Computed values

1. Cu2Al2Se3S (space group Pm): PBEsol electron effective mass m* 0.78 m0
2. BaZrS3 (barium zirconium sulfide) (space group Cmmm): r2SCAN (remark: doubtful) electron effective mass m* 0.33 m0
3. AgCaYF6 (space group P3): HISS electron effective mass m* 0.70 m0
4. Sr2Sb2O5 (space group C2/m): HISS (remark: doubtful) electron effective mass m* 1.29 m0
5. ZnAgRhH6 (space group F-43m): LMBJ electron effective mass m* 0.65 m0
6. InTiF5 (space group Imm2): r2SCAN (remark: doubtful) electron effective mass m* 3.47 m0
7. In2Ga2AlP5 (space group R3m): BEEF-vdW electron effective mass m* 0.09 m0
8. Ba2BiNbO6 (space group C2/m): AM05 (remark: doubtful) electron effective mass m* 0.51 m0
9. Mg5STe4 (space group I-4): HSE06 electron effective mass m* 0.19 m0
10. HgZn7Se8 (space group P3m1): r2SCAN electron effective mass m* 0.11 m0
11. Mg4GeSe3S2 (space group Cm): HISS electron effective mass m* 0.14 m0
12. CsNa2Bi (space group Fm-3m): SCAN electron effective mass m* 0.05 m0